First-principles data

| Formula | Symmetry | measured | Functional | Result |
|---|---|---|---|---|
| BaCrO4 (barium chromate) | No. 63 | BaCrO4 (hashemite, Pnma): refractive index = 1.96 (at 589 nm, orthorhombic) | r2SCAN shifted to the HSE06 gap | refractive index for 589 nm light polarised parallel to the a-axis 1.95; refractive index along the b axis at 589 nm 2.03; n (E ∥ c, λ = 589 nm) 1.95 |
| SnGe(PO4)2 | C2/m | - | r²SCAN | minimum phosphorus–oxygen bond distance d_min 1.51 Å; minimum germanium–oxygen bond distance d_min 1.83 Å; minimum tin–oxygen bond distance d_min 2.52 Å |
| Cu2Zn3 | No. 164 | - | r²SCAN | Vzz at the Cu nucleus -1.05 ×10²¹ V/m²; electric field gradient asymmetry η at the copper nucleus 0.00; magnitude of CQ(Cu) 5.61 MHz; maximum copper nuclear quadrupole resonance (NQR) frequency 2.80 MHz |
| BaAuScS3 | No. 11 | - | r²SCAN | electron density-of-states effective mass 0.99 mₑ; electron effective density of states (Nc) at 300 K 2.5e+19 cm⁻³; splitting between the lowest and second-lowest conduction bands 0.47 eV; valence-band hole effective mass 0.74 mₑ; mdh* 1.1 mₑ; valence band effective density of states Nv at 300 K 3e+19 cm⁻³ |
| C8H17B10NO | No. 4 | - | r2SCAN+rVV10 | B/G 2.44; speed of sound (longitudinal) 3.64 km/s; speed of sound (transverse waves) 1.87 km/s; average sound velocity 2.10 km/s; θD 300 K; minimum lattice thermal conductivity 0.95 W/m·K |
| Zr5Ir6In | No. 71 | - | r²SCAN | mean imaginary part of the interband dielectric function from 800 to 2500 nm 34 |
| Ca5Cu2Zn | No. 140 | - | r²SCAN | imaginary part of the dielectric constant due to interband transitions at 3 eV 2.9; imaginary part of the dielectric constant due to interband transitions at 5 eV 3.2 |
| TlInSiF6 | No. 156 | - | r²SCAN | energy separation ΔE to the next valence band 1.34 eV |
| LiMg(NH3)2(BH4)3 | No. 176 | - | r2SCAN shifted to the HSE06 gap | no(589 nm) 1.57; n (E ∥ c, λ = 589 nm) 1.55 |
| Mg3Pd2Pt | No. 164 | - | r²SCAN | minimum magnesium–palladium bond distance d_min 2.71 Å; minimum magnesium–platinum bond distance d_min 2.71 Å |
| Pd4Pt4Sb | No. 139 | - | r²SCAN | Fermi-level density of states g(EF) in the presence of SOC 0.84 per eV per atom |
| V3Cr2Ru | P4/mmm | - | r²SCAN | ⟨V_Bader⟩(V) 10.7 Å³; ⟨V_Bader⟩(Cr) 13.6 Å³; ⟨V_Bader⟩(Ru) 17.9 Å³ |
| La3PuO6Cl3 | No. 4 | - | r2SCAN+U | ⟨V_Bader⟩(La) 18.3 Å³; ⟨V_Bader⟩(Pu) 14.0 Å³; ⟨V_Bader⟩(O) 12.5 Å³; ⟨V_Bader⟩(Cl) 26.2 Å³ |
| In15Bi4Sb | P4/mmm | - | r2SCAN+rVV10 | unscreened plasma energy of the conduction electrons 7.33 eV; lowest bare plasma energy over all polarisations 6.48 eV; lowest volume plasmon energy Ep 11.30 eV; LSPR quality factor −ε′/ε″ (λ = 633 nm) 1.5; absorptance averaged over the solar spectrum in the opaque limit 16 %; visible transmittance T_vis at a film thickness of 10 nm 15 % |
| NdErO2(CN2) | No. 156 | - | r²SCAN | electron band mass 0.80 mₑ |
| CeAu2Cd | Fm-3m | - | r²SCAN | cadmium 4d occupation number per atom 10; Cd 4d-band center vs. EF (occupied states) -9.10 eV |
| Sc5HfN6 | C2/m | - | r²SCAN | plasma frequency ωp 4.23 eV; vF,rms 7.86 ×10⁵ m/s; figure of merit ρ0λ 21.9 ×10⁻¹⁶ Ω m²; lowest free-carrier plasma energy 4.13 eV; maximum plasma frequency 4.40 eV; resistivity–mean free path product along the best axis 20.2 ×10⁻¹⁶ Ω m² |
| BaCu2Ga3 | No. 191 | - | r²SCAN | abs. cross section per particle volume (small sphere in water, 400–700 nm) 19 μm²/μm³; abs. cross section per particle volume (small sphere in water, 700–1350 nm) 3.7 μm²/μm³ |
| Fr2AgFeF6 | No. 225 | - | r2SCAN+U | energy difference from the first conduction band to the next with the same spin 0.00 eV; valence-band hole effective mass 1.6 mₑ; mdh* 2.9 mₑ; valence band effective density of states Nv at 300 K 1.2e+20 cm⁻³; energy separation to the next valence band of the same spin 0.20 eV |
| Y5AlBi2 | No. 55 | - | r2SCAN+rVV10 | average partial charge on yttrium by Bader partitioning 1.27 e; average partial charge on aluminum by Bader partitioning -2.26 e; average partial charge on bismuth by Bader partitioning -2.05 e |
| CsCrO3(OH) | P21/c | - | r²SCAN | mh at 8° to [100] 27 mₑ |
| Mn2(CO3)3 (manganese(III) carbonate) | No. 1 | - | HSE06 | maximum absolute site-projected moment within Mn spheres 3.40 μB |
| Ba2MgAsP | Cmc21 | - | r2SCAN with spin–orbit coupling | spin-splitting energy ΔE (VB) 0.00 meV; valence-band spin-splitting constant 0.24 eV Å; spin-orbit-induced spin splitting in the conduction band 0.00 meV |
| PrNi2Sb2 | No. 129 | - | r²SCAN | plasma frequency ωp 3.69 eV; vF,rms 5.15 ×10⁵ m/s; figure of merit ρ0λ 19.9 ×10⁻¹⁶ Ω m²; lowest free-carrier plasma energy 3.15 eV; maximum plasma frequency 3.93 eV; resistivity–mean free path product along the best axis 17.2 ×10⁻¹⁶ Ω m² |